Computed values

DFT-PBEsol run on Y6Rh2Al5InGe4 [Amm2] finished: enthalpy of formation = -0.90 eV per atom
DFT-HSE06 run on HfPd7 [Fm-3m] finished: density of states within about 0.2 eV of the Fermi energy = 0.341 states/eV per atom
DFT-r2SCAN run on Sc6As4TeS [C2/m], uniaxial [001] strain of +1% finished: cell length a = 6.718 angstrom, cell length b = 11.67 angstrom, c-axis length = 6.794 angstrom, density = 4.819 g/cm³, mean nearest-neighbor separation = 2.679 angstrom, shortest As–neighbor distance in the first coordination shell = 2.661 angstrom
DFT-r2SCAN run on In3GaS4Te2 [Cm] finished: enthalpy of formation = -0.58 eV per atom
DFT-PBEsol run on RbCdBiBr6 [P312], cell parameters taken from CsCdBiBr6 finished: C33 = 8.79 GPa, C44 = 2.97 GPa, ν_VRH = 0.311, v_L (polycrystal) = 1.841 km/s, isotropic aggregate V_S = 0.965 km/s, Debye temperature from elastic constants = 93.51 K
DFT-PBEsol run on fergusonite LuNbO4 [C2/c], uniaxial [010] strain of -1% finished: theoretical bandgap energy = 3.55 eV
mBJ run on AgBi3O6 [P2/m], cell parameters taken from CuBi3O6 (remark: doubtful) finished: harmonic average of the effective mass of holes over crystal directions = 3.242 m_0
vdW-DF-cx run on Cs2AsGeH [P2_1/m] (remark: doubtful: it includes the strain energy of another functional's geometry) finished: enthalpy of formation = -0.47 eV per atom
PET-OMat-S (machine-learned potential) run on Ca8Co [Fm-3m] finished: V/N = 37.9 Å³ per atom
HSE06+BSE run on Ca2GeO4 [I4/mmm], at 16 GPa finished: n at 589 nm including e–h interaction = 1.927
DFT-PBEsol run on CaMgTa4O10 [Amm2] finished: enthalpy of formation = -2.55 eV per atom
DFT-PBEsol run on ScGeNO2 [Imma] finished: enthalpy of formation = -1.80 eV per atom
DFT-r2SCAN run on Ca2CdZnSe4 [Pmm2] finished: theoretical bandgap energy = 1.99 eV
Stillinger-Weber (force field) run on Cd3Hg5Se4Te4 [R3m] finished: incompressibility = 47 GPa
DFT-r2SCAN run on PtCu8 [I4/mmm] finished: density of states within about 0.2 eV of the Fermi energy = 0.282 states/eV per atom
SevenNet-l3i5 (machine-learned potential) run on L12 TiPd3 [Pm-3m], +2.4% biaxial strain in the (111) plane, other dimensions held finished: E_strain = 19.20 meV per atom, mean biaxial stress (tension positive) = 7.906 GPa